Simulation summary

We ran scalar-relativistic LDA on an isolated pair of neutral Zn and Pd atoms (lowest electronic state found, relative to the separate atoms) (remark: not checked against measurements) and found that its pair interaction energy at an interatomic distance of 2.2 Å is -1.804 eV.
We ran scalar-relativistic PBE0 on a neutral W atom interacting with a neutral Hg atom in vacuum (lowest state found, E(AB) − E(A) − E(B)) (remark: not checked against measurements) and found that its pair interaction energy at an interatomic distance of 1 Å is 327.8 eV and its pair interaction energy at an interatomic distance of 1.1 Å is 206.7 eV.
We ran scalar-relativistic MP2 on a neutral He atom interacting with a neutral Si atom in vacuum (lowest state found, E(AB) − E(A) − E(B)) (remark: not checked against measurements) and found that its pair interaction energy at an interatomic distance of 1.2 Å is 3.695 eV, its pair interaction energy at an interatomic distance of 1.3 Å is 2.520 eV, its pair interaction energy at an interatomic distance of 1.4 Å is 1.784 eV, its pair interaction energy at an interatomic distance of 1.5 Å is 1.301 eV, its pair interaction energy at an interatomic distance of 1.6 Å is 0.966 eV and its pair interaction energy at an interatomic distance of 1.8 Å is 0.539 eV.
When a neutral Ni atom interacting with a neutral Hf atom in vacuum (lowest state found, E(AB) − E(A) − E(B)) is calculated with scalar-relativistic PBE0 (remark: not checked against measurements; lacks spin-orbit coupling, which matters here), the pair interaction energy at an interatomic distance of 1 Å is 129.4 eV, the pair interaction energy at an interatomic distance of 1.1 Å is 76.60 eV, the pair interaction energy at an interatomic distance of 1.2 Å is 44.97 eV, the pair interaction energy at an interatomic distance of 1.3 Å is 25.97 eV, the pair interaction energy at an interatomic distance of 1.4 Å is 14.54 eV and the pair interaction energy at an interatomic distance of 1.5 Å is 7.580 eV.